Computed values

MgZr₂Cu [P4mm]
functional: r2SCAN
mean atomic volume: 19.9 Å³ per atom